First-principles data

1. single Fe adatom at an A step (with a square microfacet) of Ag(111): r2SCAN+rVV10 d(Ag)_min at the bottom of the step 2.60 Å, AIM atomic charge at the step's foot 0.41 e, magnitude of the Hirshfeld-partitioned spin moment at the step foot 3.36 μ_B